Calculated properties

InGaN2 (space group R-3m) was studied in DFT-r2SCAN (remark: without LO-TO splitting), where its highest optical phonon frequency at Γ equals 591 1/cm.

CaLaNi$_2$Si$_4$ (space group #38) was studied in DFT-r2SCAN, where its lattice parameter a equals 4.007 Å, its cell parameter along the b axis equals 4.165 Å, its c lattice constant equals 16.67 Å, its ρ equals 4.879 g/cm³ and its average nearest-neighbor distance equals 2.512 Å.

Ti$_2$ZnGa$_3$ (space group #65) was studied in DFT-HSE06, where its volume per atom equals 15.3 Å3/atom.

TaVSi$_2$As$_2$ (space group #99) (+2.4% biaxial strain in the (110) plane) was studied in PBEsol+DMFT, where its largest persistent d-electron local moment in the paramagnet equals 0.113 μ_B, its maximum equal-time d-shell moment equals 1.820 μ_B and its QP mass enhancement equals 1.121.